Calculated properties

At the MACE-MPA-0 (machine-learned potential) level, monoclinic Ge₄Pd₂PtRu in No. 6 shows a compression modulus of 133 GPa.
At the LDA level, trigonal selenium in P3$_{2}$21, no. 154 (remark: doubtful: it relaxed to a cell whose proportions differ from the given one's by over 8%) shows a compression modulus of 39 GPa. Measurements on it find a bulk modulus of 9.1 GPa (hexagonal, 298 K).
At the SevenNet-l3i5 (machine-learned potential) level, SnLa$_{2}$TiO$_{6}$ (tin lanthanum titanium oxide) in R$\bar{3}$, no. 148 shows a compression modulus of 91 GPa.
According to SevenNet-0 (machine-learned potential), CoAuSi$_{2}$ (cobalt gold silicide) in Pmn2$_{1}$, no. 31 (remark: doubtful: it relaxed to a cell whose proportions differ from the given one's by over 8%) has a compression modulus of 135 GPa.
At the SevenNet-0+D3(BJ) (machine-learned potential) level, In2Ga2Se3Te in P3m1 shows a compression modulus of 28 GPa.
At the LDA level, cuprite dicopper oxide shows a compression modulus of 147 GPa. When Cu2O (Pn-3m) is measured, the bulk modulus is 110 GPa (cuprite, low-temperature limit).
According to SCC-DFTB (tight binding), 4H diamond (carbon) in P6$_{3}$/mmc, no. 194 has a compression modulus of 531 GPa. Experiment gives C (diamond, Fd-3m) a bulk modulus of 445 GPa (adiabatic).
According to rigid-ion Morse (force field), SrFe2TiO6 in R3 has a compression modulus of 167 GPa.
According to PBE, CaMgZr$_{2}$P$_{4}$ (calcium magnesium zirconium phosphide) in P4/mmm, no. 123 has a compression modulus of 95 GPa.
According to LDA, B2 HfPt in Pm$\bar{3}$m, no. 221 has a compression modulus of 208 GPa.
According to PBEsol, vanadium mononitride in Fm$\bar{3}$m, no. 225 has a compression modulus of 346 GPa. Experiment gives VN (B1, Fm-3m) a bulk modulus of 268 GPa (film on MgO substrate, may not reflect bulk value).
According to SevenNet-l3i5 (machine-learned potential), RuVO4 in Cmmm has a compression modulus of 183 GPa.